Computed values

According to r²SCAN, TiNb4Rh5 (P4/mmm) has a mean Bader charge (Ti) of 1.46 e, a mean Bader charge (Nb) of 1.03 e and a mean Bader charge (Rh) of -1.12 e.
According to r²SCAN, intermetallic Ti2CuBi3 (#115) has a net magnetic moment of 0.14 μB per atom.
At the r²SCAN level, Sr2Au2AsP (#187) shows a nearest neighbours (Au–As) of 2.55 Å, a nearest neighbours (Au–P) of 2.55 Å and a nearest neighbours (Sr–P) of 3.30 Å.
At the HSE level, C28H34N4O2 (#2) shows a calculated band gap of 2.56 eV.
At the r²SCAN level, MgNi4Sb (F-43m) shows a colour CIELAB (L*) of 82, a colour CIELAB (a*) of -1, a colour CIELAB (b*) of 8 and a colour CIELAB (C*) of 8.
At the r²SCAN level, intermetallic Hf9InAl2 (#123) shows an electrons per atom (filled shells, Hf 5d) of 3.1, a band centre from the Fermi level (filled shells, Hf 5d) of -1.70 eV, an electrons per atom (filled shells, In 5s) of 1.0, a band centre from the Fermi level (filled shells, In 5s) of -6.63 eV, an electrons per atom (filled shells, In 5p) of 2.4 and a band centre from the Fermi level (filled shells, In 5p) of -2.78 eV.
At the r²SCAN level, intermetallic Mg6GaSn (#123) shows a plasma frequency of 6.99 eV, a rms Fermi velocity of 10.7 ×10⁵ m/s, a resistivity times mean free path of 11.1 ×10⁻¹⁶ Ω m², a lowest plasma frequency of 6.85 eV, a highest plasma frequency of 7.06 eV and a resistivity times mean free path along best axis of 11.0 ×10⁻¹⁶ Ω m².
According to r²SCAN, intermetallic Mo4Al3 (#139) has a nearest neighbours (Mo–Mo) of 2.66 Å, a nearest neighbours (Al–Al) of 2.73 Å and a nearest neighbours (Mo–Al) of 2.74 Å.
At the r2SCAN with spin–orbit coupling level, Na2BiAsTe4 (P2/m) shows a r2SCAN gap with the coupling of 0.74 eV.
At the r²SCAN level, Cu6TiTaS8 (P-4m2) shows a quadrupole coupling size (Ta) of 18.3 MHz and a highest NQR line (Ta) of 3.92 MHz.
According to r2SCAN+U, Fe2(O2)F5 (#74) has a volume of 12.9 Å³ per atom.
According to r²SCAN, intermetallic Y2RhIn (#123) has a states at the Fermi level per eV per atom of its element (Y 4d) of 0.41, a states at the Fermi level per eV per atom of its element (Rh 4d) of 0.70, a states at the Fermi level per eV per atom of its element (In 5s) of 0.055 and a states at the Fermi level per eV per atom of its element (In 5p) of 0.38.
At the r2SCAN+rVV10 level, MnPtSe4 (C2/m) shows a bulk modulus of 39 GPa.
According to r²SCAN, WSb2O6 (P21) has a bulk over shear modulus of 1.51, a longitudinal sound speed of 3.90 km/s, a transverse sound speed of 2.31 km/s, a mean sound speed of 2.56 km/s, a Debye temperature of 314 K and a minimum lattice thermal conductivity of 0.81 W/(m K).
At the r2SCAN shifted to the HSE06 gap level, CsBC2F8 (#11) shows a refractive index at 589 nm (at 37° from a) of 1.40, a refractive index at 589 nm (at 49° from c) of 1.41 and a refractive index at 589 nm (along b) of 1.42.
According to r2SCAN+rVV10, rubidium thallium sulfide (RbTlS) (#62) has an electron density of states mass of 1.6 m_e, an effective density of conduction states at 300 K of 5e+19 per cm³, a distance to the next conduction band of 0.00 eV, a hole mass of 2.0 m_e, a hole density of states mass of 4.3 m_e and an effective density of valence states at 300 K of 2.2e+20 per cm³.
At the r2SCAN+rVV10 level, P2Te4O13 (#14) shows an energy above hull of 0.0 meV/atom, a cohesive energy of 4.45 eV/atom, a density of 4.99 g/cm³ and a formation energy with spin-orbit coupling of -1.583 eV/atom. Measurements on it find a density of 4.9 g/cm³ (measured density). Measurements on Te8O10(PO4)4 (phase not stated) find a formation enthalpy of -5844 kJ/mol (298 K).
At the r²SCAN level, francium neptunium oxide (FrNp2O6) (#2) shows a net magnetic moment of 0.00 μB per atom.
At the r2SCAN+U level, lithium iron aluminum oxide (Li4Fe3AlO8) (#166) shows a net magnetic moment of 0.00 μB per atom.
At the r²SCAN level, intermetallic Mg2PtGa6 (#12) shows a permittivity at 633 nm (ε1) of -15 and a permittivity at 633 nm (ε2) of 32.
At the r2SCAN+rVV10 level, C20H10O2 (#15) shows a volume of 9.5 Å³ per atom.
According to r²SCAN, intermetallic RhIn5 (#140) has a unscreened plasma energy of free electrons of 4.05 eV, a least unscreened plasma energy over polarisations of 3.53 eV, a lowest plasmon of 12.39 eV, a plasmonic quality −ε1/ε2 at 633 nm of 0.09, a sunlight absorbed by an opaque piece of 36 % and a daylight through a 10 nm film of 14 %.
According to r²SCAN, intermetallic PaCrAl (#12) has an interband ε2 (0.5 eV) of 48, an interband ε2 (0.75 eV) of 44, an interband ε2 (1 eV) of 56, an interband ε2 (1.25 eV) of 44, an interband ε2 (1.5 eV) of 36 and an interband ε2 (2 eV) of 26.
According to r²SCAN, Cu2HgSiTeS3 (#8) has an elastic constant (C44) of 35.7 GPa, an elastic constant (C55) of 35.7 GPa, an elastic constant (C66) of 18.0 GPa, an elastic constant (C15) of -1.1 GPa, an elastic constant (C25) of -2.1 GPa and an elastic constant (C35) of 0.5 GPa.